Computed values

[DFT-r2SCAN] hafnium orthosilicate (HfSiO4) (space group I4_1/amd, tetragonal), Y_Hf–H_i complex, charge state 0: Bader charge on a single O atom at 2.9 Å from the defect centre = -1.50 e, Bader charge on a single O atom at 3.0 Å from the defect centre = -1.50 e, Bader charge on a single Hf atom at 3.1 Å from the defect centre = 2.73 e, average Bader charge of 2 O atoms 3.2 Å from the defect center = -1.49 e, Bader charge on a single O atom at 3.3 Å from the defect centre = -1.50 e, Bader charge on a single O atom at 3.5 Å from the defect centre = -1.49 e
[DFT-r2SCAN] rutile (titania), point defect Os_Ti, charge state +4: average Bader charge of 4 O atoms 1.8 Å from the defect center = -0.95 e, average Bader charge of 2 O atoms 1.9 Å from the defect center = -1.01 e, average Bader charge of 2 Ti atoms 3.1 Å from the defect center = 2.31 e, average Bader charge of 7 O atoms 3.5 Å from the defect center = -1.15 e, Bader charge on a single Ti atom at 3.7 Å from the defect centre = 2.34 e, average Bader charge of 2 O atoms 4.6 Å from the defect center = -1.13 e
[r²SCAN on r²SCAN+rVV10 geometries] clean monoclinic HfO2(001) slab, surface O atom (bonded to 2 Hf, and to Al of the adsorbate; level with the adsorbate-free surface's top heavy atom) beside intact adsorbed AlEt3, 0.95 nm⁻² coverage (remark: the surface is metastable, as it has a lower form; at best metastable, as a reacted form is lower): O Bader charge (ground state) = -1.45 e, QTAIM charge of O in the presence of the core hole, including the hole's charge = -0.86 e
[DFT-r2SCAN] TiN(111)/o-Hf0.5Zr0.5O2/TiN(111) capacitor with 5.6 excess O atoms/nm², O atom (bonded to 1 Mg at 2.09 Å, 2 Zr at 2.12 to 2.22 Å and 1 Hf at 2.12 Å; bonded to the added Mg; 3.8 Å into the orthorhombic Hf0.5Zr0.5O2 from the electrode's outer plane that the polarization points towards) at Mg on Hf's site (3.0 Å into the orthorhombic Hf0.5Zr0.5O2 from the electrode's outer plane that the polarization points towards) in a stack (remark: one small model of the interface; the oxide has a head-to-head domain wall): O Bader charge (ground state) = -1.43 e, number of screening electrons drawn onto the core-hole atom in states within roughly 1 eV of the Fermi energy = 0.00
[r²SCAN on r²SCAN+rVV10 geometries] bare GaN(10-10), O atom (in C6O5W; bonded to C; 5.2 Å above the adsorbate-free surface's top heavy atom) of reacted W(CO)6 (split into C6O5W (on Ga and N) and O (on Ga)), coverage 1.01 per nm² (remark: other products may be lower): O Bader charge (ground state) = -1.10 e
[r²SCAN on r²SCAN+rVV10 geometries] chlorine-passivated Si(100)-2×1 surface with a single Cl on every dimer atom, O atom (in C4H11O3P; bonded to P, and to Si of the surface) of reacted BuPO3H2 (bonded to the surface, from which Cl came loose), 0.42 nm⁻² coverage (remark: other products may be lower): O Bader charge (ground state) = -1.61 e, QTAIM charge of O in the presence of the core hole, including the hole's charge = -0.94 e, change in adsorbate Bader electron population from the ground state to the core-hole state (overestimates electron transfer) = 0.20
[r²SCAN on r²SCAN+rVV10 geometries] silanol-terminated SiO2 (α-cristobalite, (101) face) with 4.9 single ≡Si–OH sites per nm², O atom (in C2H7O3Si; bonded to H and O; accepting an H bond from O, donating an H bond to O) of the adsorbed product of the step O-SiHMe2* + O3 → O-SiMe2(OOOH)* (earlier: SiH2Me2 binds at O-H and loses H as H2), 0.61 nm⁻² coverage (remark: the product may have lower forms; less sure, as electrons probably drifted into a level that the hole pulls down): QTAIM charge of O in the presence of the core hole, including the hole's charge = -0.40 e, change in adsorbate Bader electron population from the ground state to the core-hole state (overestimates electron transfer) = 0.11
[DFT-r2SCAN] sapphire (aluminium oxide), Cl_O–Zn_Al complex, charge state 0: Bader charge on a single O atom at 4.3 Å from the defect centre = -1.68 e, Bader charge on a single O atom at 4.8 Å from the defect centre = -1.68 e, Bader charge on a single O atom at 5.0 Å from the defect centre = -1.68 e